Computed values

Formula & Case & Theory & Remark & Result \\
\hline
interstitial oxygen near the 4H-SiC(1-100)/SiO₂ interface & 0.1 Å into the amorphous SiO2 from interface 2, bonded to 1 C + 2 Si at charge +2, bonded to 2 Si at charge -2, Fermi level at the VBM of 4H-SiC, against O2 molecules & HISS & one site in one model; its rebonding leaves an atom further out short of a bond; its depth differs with its charge; not checked against measurements & formation energy, charge state -1 2.18 eV; formation energy, charge state -2 4.89 eV \\
NH₂NH on Ru(0001) with 2.0 TMM nm⁻² preadsorbed & 1.02 nm² cell, tmm: trimethylenemethane & RPBE//rev-vdW-DF2 & the same calculation in rev-vdW-DF2 missed its lab check on clean surfaces & formation energy relative to NH₃(g) and H₂(g) 1.45 eV; weakening of adsorption relative to the clean surface (positive if weaker) 0.36 eV \\
atomic N adsorbed on Al/Co-terminated CoAl(110) precovered with 14.3 Al per nm² & 0.91 nm² cell & RPBE//rev-vdW-DF2 & the same calculation in rev-vdW-DF2 missed its lab check on clean surfaces; the surface itself rearranges & formation energy relative to NH₃(g) and H₂(g) -0.40 eV; weakening of adsorption relative to the clean surface (positive if weaker) -1.02 eV \\
CH* on Ir(100) & - & optB88-vdW//rev-vdW-DF2 & the same calculation in rev-vdW-DF2 missed its lab check & formation energy relative to CH₄(g) and H₂(g) 0.27 eV \\
CH₃O* on C₆H₆-precovered Mo(110), 1.7 C₆H₆ nm⁻² & 1.75 nm² cell & rev-vdW-DF2 & this method missed its lab check on clean surfaces & formation energy relative to CH₄(g), H₂O(g) and H₂(g) -0.40 eV \\
ZrHF3 adsorbed on Al-terminated D023-ZrAl3(110) & - & r2SCAN+rVV10//rev-vdW-DF2 & the same calculation in rev-vdW-DF2 missed its lab check & formation energy E_f with respect to solid zirconium and gaseous HF and H₂ -7.32 eV \\
cyclo-CCCH₂CHCCHCH₂CH adsorbed on Pt(111) & - & optB88-vdW//rev-vdW-DF2 & the same calculation in rev-vdW-DF2 missed its lab check & formation energy relative to CH₄(g) and H₂(g) 8.10 eV \\
As vacancy near the pseudomorphic Al₀.₂₅Ga₀.₇₅As/GaAs(001) interface & 9.2 Å into the GaAs from interface 1, at a site bonded to 4 Ga, Fermi level at the VBM of GaAs, against grey As & DFT-r2SCAN & one site in one model; the defect moves or rebonds away from this site; not converged with the cell's size; not checked against measurements & formation energy, charge state -2 4.90 eV; formation energy, charge state -3 5.40 eV \\